Within r2SCAN+rVV10, Fm-3m CaF2(110) on P-4m2 Si3Ge(110) [diamond structure (100)], fit 2 is found to have a shortest distance across of 1.73 Å. Within r2SCAN+rVV10, Ca (100) on top of SrO (100) (remark: this method failed a lab check: work of separation) is found to have a work of separation of 0.634 J/m². TaC (100) on top of Ta₂C (011̄1), fit 2 was studied in r2SCAN+rVV10, where its work of separation equals 3.15 J/m², its shortest distance across equals 2.13 Å and its contact potential equals -0.899 eV. Within r2SCAN+rVV10 with HSE06 band edges, Ta₂C (101̄0) on a cubic C (111) substrate, fit 4 (remark: this method failed a lab check: a barrier's change between two metals on one substrate) is found to have an electron barrier of 4.18 eV and a hole barrier of 1.12 eV. Within HSE06 + spin-orbit coupling, the ZnCdSe (Zn content 25%)/Zn₀.₁₈₇₅Cd₀.₁₂₅Mg₀.₆₈₇₅Se heterojunction, coherently strained to (001)-oriented InP is found to have an electron barrier from the first layer into the second of 0.789 eV, a hole barrier from the first layer into the second of 0.610 eV, a theoretical first layer's gap of 1.51 eV and a theoretical second layer's gap of 2.90 eV. Within r2SCAN+rVV10, Cd₁₆O₃S₁₃ (P4̄m2) is found to have a formation energy of -0.8 eV/atom. a film of InSb (110) on RbLaO₂ (101̄4) was studied in r2SCAN+rVV10 with HSE06 band edges, where its valence offset (film less substrate) equals 1.94 eV and its conduction offset (film less substrate) equals -2.71 eV. Within r²SCAN, In3Zr4SnTe4 (P-42m) is found to have a bulk modulus of 87 GPa. Experiment gives Ag on SiO2 (amorphous) a Schottky barrier for electrons of 4.2 eV (film, relative to Al barrier taken as 3.2 eV, MOS C-V flatband voltage). Within r2SCAN+rVV10 with HSE06 band edges, Fm-3m Ag(111) on I-42d SiO2(101) (remark: this method failed a lab check: a barrier's change between two metals on one substrate) is found to have an electron barrier of 3.44 eV and a hole barrier of 4.39 eV. In0.1875Ga0.8125As/Al0.4375Ga0.5625As0.9375Sb0.0625 on GaAs(001) was studied in HSE06 + spin-orbit coupling, where its electron barrier from the first layer into the second equals 0.534 eV, its hole barrier from the first layer into the second equals 0.196 eV, its theoretical first layer's gap equals 1.03 eV and its theoretical second layer's gap equals 1.77 eV. InAs (110) on top of BaZrN₂ (001) was studied in r2SCAN+rVV10, where its work of separation equals 0.730 J/m², its shortest distance across equals 2.18 Å and its interface dipole equals 2.63 eV. Cr (100) on top of CaS (100) was studied in r2SCAN+rVV10, where its shortest distance across equals 3.03 Å and its interface dipole equals 1.72 eV.